DFT results

Within r2SCAN+rVV10, ScWAs₃ (space group Pmn2₁) is found to have an energy of formation of -0.6 eV per atom.